Ca2As (I4/mmm): calculated and measured properties

Lattice constant a. Calculations give 4.578 Å with PBE, 4.553 Å with r2SCAN and 4.488 Å with PBEsol. Experiment gives 4.63 Å (tetragonal).

Lattice constant c. Calculations give 15.72 Å with PBEsol, 15.86 Å with PBE and 15.79 Å with r2SCAN. Experiment gives 15.56 Å (tetragonal).